| Formula | Symmetry | System | Functional | Remark | D(E) averaged from about 0.4 eV below to about 0.4 eV above EF [states/eV per atom] |
|---|---|---|---|---|---|
| Pd3Ag2Sn | #10 | point defect Pt_Pd (next to 6 Ag, 4 Pd and 2 Sn), 1 in 12 | vdW-DF2 | - | 0.330 |
| ZrNbCu2Si4 | #99 | point defect Sc_Zr, 1 in 4 | PBEsol | - | 0.258 |
| L21 ScPd2Ga | - | point defect Pb_Ga, 6.25% Pb | HISS | - | 0.338 |
| Nb3Au2 | #139 | point defect Pt_Au, 1 in 10 | rev-vdW-DF2 | - | 0.702 |
| YPdZn | #189 | - | optPBE-vdW | - | 0.661 |
| Zr2Ti3NbN6 | #156 | point defect Sn_Zr (site 1 of 2), 1 in 8 | r2SCAN+SOC | - | 0.382 |
| NbW3S6Se2 | #44 | point defect Bi_Se, 1 in 4 | rVV10 | - | 0.391 |
| TiTaC2 | #123 | point defect V_C⁰ (next to 2 Ta and 4 Ti), 32-atom cell | r2SCAN | doubtful | 0.286 |
| SrZn2In | R3m | neutral Zn vacancy (6-fold site), 32-atom cell | r2SCAN+D3(BJ)-ATM | - | 0.469 |
| Ru2Al3 | #139 | point defect Ta_Ru, 1 in 10 | HSE06 | - | 0.186 |
| C15 TiCr2 | - | point defect Hf_Ti, 1 in 8 | optB88-vdW+SOC | - | 0.742 |
| TaPt6Al | #123 | point defect Si_Al, 1 in 4 | r2SCAN+D3(BJ) | - | 0.327 |